DFT results

Y4Pt3Ag (R-3m, #166) / DFT (r2SCAN) / interband ε2 (0.5 eV) 58 / interband ε2 (0.75 eV) 26 / interband ε2 (1 eV) 14 / interband ε2 (1.25 eV) 9.8 / interband ε2 (1.5 eV) 8.3 / interband ε2 (2 eV) 7.0
NaErSe2 (R-3m, #166) / DFT (r2SCAN) / electron density of states mass 1.4 m_e / effective density of conduction states at 300 K 4e+19 per cm³ / distance to the next conduction band 2.38 eV / hole mass 0.73 m_e / hole density of states mass 1.5 m_e / effective density of valence states at 300 K 4.6e+19 per cm³
MgNi2Al3 (P4/mmm) / DFT (r2SCAN) / reflectance (450 nm) 54 % / reflectance (550 nm) 56 % / reflectance (633 nm) 58 % / reflectance (650 nm) 60 %
C8H19AlCl2N2 (P21, #4) / hybrid DFT (HSE06) / calculated band gap 5.38 eV